Simulation summary

Q: What does PBE+D4 give for InGaN₂ [R3̄m] (at 16 GPa)?
A: The lowest optical phonon at the zone centre (negative if imaginary) is 153.8 cm⁻¹.

Q: What does SevenNet-0 (machine-learned potential) give for AlCo [R3̄m]?
A: The lowest optical phonon at the zone centre (negative if imaginary) is 224.1 cm⁻¹.

Q: What does MACE-MPA-0 (machine-learned potential) give for LuAlHfO₅ [Amm2]?
A: The lowest optical phonon at the zone centre (negative if imaginary) is -69.98 cm⁻¹.

Q: What does PBEsol give for Ca₂TiSnO₆ [Fm3̄m]?
A: The lowest optical phonon at the zone centre (negative if imaginary) is -226.1 cm⁻¹, the mean electronic relative permittivity is 4.915, the long-wavelength refractive index (mean over directions) is 2.217 and the birefringence (extraordinary less ordinary index) is 0.000.

Q: What does PET-OMat-S (machine-learned potential) give for zirconium mononitride (ZrN) [P6₃/mmc] (+1.5% biaxial strain in the (10-10) plane)?
A: The lowest optical phonon at the zone centre (negative if imaginary) is 152.3 cm⁻¹.

Task: estimate the PBEsol result for indium monosulfide (InS) [I4/mcm] (remark: doubtful).
Answer: lowest optical phonon at the zone centre (negative if imaginary) -84.91 cm⁻¹

Task: estimate the PBE result for CuPt-ordered InGaSb2 [R3m] (-1.6% biaxial strain in the (0001) plane).
Answer: lowest optical phonon at the zone centre (negative if imaginary) 35.40 cm⁻¹

Task: estimate the PET-MAD-S 1.6 (machine-learned potential) result for In2GaSb2As [Cm].
Answer: lowest optical phonon at the zone centre (negative if imaginary) 50.38 cm⁻¹

Task: estimate the PET-MAD-S 1.6 (machine-learned potential) result for BaLu₂Ti [P6̄m2].
Answer: lowest optical phonon at the zone centre (negative if imaginary) 12.43 cm⁻¹

Task: estimate the PBEsol result for CdZnSSe [P3m1].
Answer: lowest optical phonon at the zone centre (negative if imaginary) 44.46 cm⁻¹

Q: What does PET-MAD-S 1.6 (machine-learned potential) give for TiSi₂O₆ [C2] (-1.5% biaxial strain in the (001) plane)?
A: The lowest optical phonon at the zone centre (negative if imaginary) is 95.89 cm⁻¹.

Task: estimate the r²SCAN result for MgZnO₂ [R3̄m] (+2% uniaxial strain along [0001]).
Answer: lowest optical phonon at the zone centre (negative if imaginary) 105.0 cm⁻¹, mean electronic relative permittivity 3.781, long-wavelength refractive index (mean over directions) 1.945 and birefringence (extraordinary less ordinary index) -0.016